amorphous In$_{0.8}$Y$_{0.2}$O$_{1.5}$/GaN | dielectric-dependent PBE0 (remark: a learned potential made the glass) | calculated insulator band gap 3.083 eV
amorphous B0.9P0.1O1.6 on Si | dielectric-dependent PBE0 (remark: a learned potential made the glass; this method failed its lab check) | calculated insulator band gap 10.512 eV
amorphous Hf0.9Si0.1O2 on monolayer WS2 | dielectric-dependent PBE0 (remark: a learned potential made the glass; this method failed its lab check) | calculated insulator band gap 6.480 eV
amorphous AlPrO$_{3}$/GaN | dielectric-dependent PBE0 (remark: a learned potential made the glass; 4f levels left out) | calculated insulator band gap 5.971 eV
amorphous AlTaO4 on monolayer MoS2 | dielectric-dependent PBE0 (remark: a learned potential made the glass; this method failed its lab check) | calculated insulator band gap 6.361 eV
amorphous Mg0.6Sr0.4O0.61N0.26 on GaN | dielectric-dependent PBE0 (remark: a learned potential made the glass) | calculated insulator band gap 2.416 eV
amorphous Zn0.6Y0.4O0.73N0.31 on InGaSb2 | dielectric-dependent PBE0 (remark: a learned potential made the glass; this method failed its lab check) | calculated insulator band gap 3.024 eV
amorphous Al0.8Hf0.2O1.6 on monolayer MoSe2 | dielectric-dependent PBE0 (remark: a learned potential made the glass; this method failed its lab check) | calculated insulator band gap 7.077 eV
amorphous B$_{2}$O$_{3}$/GaN | dielectric-dependent PBE0 (remark: a learned potential made the glass) | calculated insulator band gap 10.384 eV
amorphous Sc$_{0.8}$Ti$_{0.2}$O$_{1.6}$/1L-MoTe$_{2}$ | dielectric-dependent PBE0 (remark: a learned potential made the glass; this method failed its lab check) | calculated insulator band gap 5.536 eV
amorphous Hf0.6Y0.4O1.8 on InP | dielectric-dependent PBE0 (remark: a learned potential made the glass; this method failed its lab check) | calculated insulator band gap 6.228 eV
amorphous SiZrO$_{4}$/InP | dielectric-dependent PBE0 (remark: a learned potential made the glass; this method failed its lab check) | calculated insulator band gap 7.308 eV
amorphous Zr0.6Dy0.4O1.54N0.17 on Ge | dielectric-dependent PBE0 (remark: a learned potential made the glass; this method failed its lab check; 4f levels left out) | calculated insulator band gap 4.697 eV
amorphous La$_{0.8}$P$_{0.2}$O$_{1.7}$/4H-SiC | dielectric-dependent PBE0 (remark: a learned potential made the glass) | calculated insulator band gap 5.873 eV
amorphous Zn$_{0.6}$Sc$_{0.4}$O$_{1.2}$/GaN | dielectric-dependent PBE0 (remark: a learned potential made the glass) | calculated insulator band gap 4.380 eV
amorphous Ge$_{0.9}$Ta$_{0.1}$O$_{2.05}$/4H-SiC | dielectric-dependent PBE0 (remark: a learned potential made the glass) | calculated insulator band gap 6.635 eV